First-principles data

According to r2SCAN, Ta2Ba2O7 [Cmcm] has a bulk modulus of 109 GPa.

At the r2SCAN level, gamma′-Co3Ti shows a bulk modulus of 201 GPa.

At the r²SCAN+rVV10 level, Be2PN3 [Cmc21] shows a bulk modulus of 234 GPa.

According to r2SCAN, tetragonal Nb5Ge3 has a bulk modulus of 190 GPa.

At the r²SCAN+U level, Mn10Li9O20 [P-1] shows a bulk modulus of 104 GPa.

At the r2SCAN level, TaSc3H8 [I4/mmm] shows a bulk modulus of 123 GPa.

At the r2SCAN level, Al2MgS4 [Pnma] shows a bulk modulus of 71 GPa.

At the r2SCAN level, CaBaGe [Pnma] shows a bulk modulus of 32 GPa.

At the r2SCAN level, Pt3Rh [I4/mmm] shows a bulk modulus of 253 GPa.

At the r²SCAN+rVV10 level, BaSe2S [P-421m] shows a bulk modulus of 37 GPa.

At the r2SCAN level, Ni2Sr3O5 [Immm] shows a bulk modulus of 123 GPa.

At the r2SCAN level, o-Fe3B shows a bulk modulus of 210 GPa.

At the r²SCAN+U level, CoBa3O5 [I4/mcm] shows a bulk modulus of 78 GPa.

At the r2SCAN level, WLi2O4(IV) shows a bulk modulus of 79 GPa.

At the r2SCAN level, Sc2O3 [P-3m1] shows a bulk modulus of 184 GPa. Experimentally, Sc2O3 (Ia-3) has a bulk modulus of 154 GPa.

At the r2SCAN level, InSbS4 [P2/m] shows a bulk modulus of 24 GPa.

According to r2SCAN, Ir3Si [I4/mcm] has a bulk modulus of 321 GPa.

According to r2SCAN, KGeON [Pca21] has a bulk modulus of 82 GPa.

According to r²SCAN+U, WAgO4 [P-1] has a bulk modulus of 97 GPa.

According to r2SCAN, ThS [Fm-3m] has a bulk modulus of 124 GPa. Experimentally, ThS (Fm-3m) has a bulk modulus of 145 GPa (static compression).

At the PBEsol level, Rh3Zr2Hf [P-3m1] shows a bulk modulus of 183 GPa.

According to r2SCAN, KRb2AsF6 [Fm-3m] has a bulk modulus of 38 GPa.

At the r2SCAN level, Ga4MnO8 [C2/m] shows a bulk modulus of 169 GPa.

According to r2SCAN, RaSi7P10 [P1] has a bulk modulus of 60 GPa.